Computed values

Fr2Na3Cl5 in C2/m | PET-MAD-S 1.6 (machine-learned potential) | bulk modulus B_0 19 GPa
BaGe2Te3 in P-3m1 | PET-OMAD-S (machine-learned potential) | bulk modulus B_0 41 GPa
Ta5NbC3 in Cm | PBEsol | bulk modulus B_0 280 GPa
LiScAuAl in No. 216 | PET-MAD-S 1.6 (machine-learned potential) | bulk modulus B_0 90 GPa
TiCo₄Au in No. 216 | EAM (force field) | bulk modulus B_0 170 GPa
AcLu₃O₆ in No. 8 | HSE06 | bulk modulus B_0 141 GPa
Ba₂ZrGeO₆ in No. 123 | rigid-ion Morse (force field) | bulk modulus B_0 182 GPa
MgCdGe2P4 in I-4 | PET-MAD-S 1.6 (machine-learned potential) | bulk modulus B_0 68 GPa
Ba₂PbF₆ in No. 71 | SevenNet-l3i5+D3(BJ) (machine-learned potential) | bulk modulus B_0 62 GPa
In₇P₅As₂ in No. 160 | PBEsol | bulk modulus B_0 63 GPa
In2B2AsSb3 in P-4m2 | PET-OMAD-S (machine-learned potential) | bulk modulus B_0 68 GPa
Mg₆SnO₈ in No. 225 | PBEsol | bulk modulus B_0 131 GPa
TaVMn in No. 74 | HSE06 | bulk modulus B_0 247 GPa
CsK₂InCl₆ in No. 146 | LDA | bulk modulus B_0 19 GPa
NaLiMgTe₂ in No. 156 | PBEsol | bulk modulus B_0 25 GPa
CuCoO₂ delafossite | PBEsol | bulk modulus B_0 206 GPa
ScIrCo₄ in No. 216 | SevenNet-l3i5 (machine-learned potential) | bulk modulus B_0 166 GPa
RuCuP in F-43m | r2SCAN | bulk modulus B_0 204 GPa
Hf₄ZnGeC₂ in No. 187 | PBEsol | bulk modulus B_0 147 GPa
La₂ZrN₃ in No. 164 | PBEsol | bulk modulus B_0 170 GPa
HfCu₄Al in No. 216 | MACE-MPA-0 (machine-learned potential) | bulk modulus B_0 139 GPa
InNi₂Sn in No. 123 | PET-OMat-S (machine-learned potential) | bulk modulus B_0 113 GPa
Hf₂Nb₂Zn in No. 139 | PET-OMat-S (machine-learned potential) | bulk modulus B_0 123 GPa
Zn2GeSiP4 in I-42m | PET-OMat-S (machine-learned potential) | bulk modulus B_0 77 GPa
Sn₂TaSe₄Te₂ in No. 156 | rVV10 | bulk modulus B_0 34 GPa
CsVAs₂ in No. 227 | PBEsol | bulk modulus B_0 42 GPa
Zr₂HfS₂Se₄ in No. 156 | rVV10 | bulk modulus B_0 37 GPa
Au₄ZnGe₂ in No. 123 | PBEsol | bulk modulus B_0 113 GPa
TiMoS₄ in No. 160 | HSE06+D3(BJ) | bulk modulus B_0 64 GPa
CoCuAl₂ in No. 26 | PBEsol | bulk modulus B_0 145 GPa
Mg₄AgPt₃Sb₄ in No. 215 | r2SCAN | bulk modulus B_0 91 GPa
IrPt4 in I4/m | PET-OMat-S (machine-learned potential) | bulk modulus B_0 251 GPa